Computed values

Q: What does TM give for monoclinic O6PbSr2Zr in C2/m?
A: The volume is 14.4 Å³ per atom.